First-principles data

Calculations on Re at the Σ13 (510)[001] symmetric tilt grain boundary in bcc Mo (one solute atom per 0.76 nm²) with r2SCAN (remark: this method missed its lab check) yield a segregation energy from a substitutional site in bulk Mo (negative if bound) (most stable site) of -0.29 eV.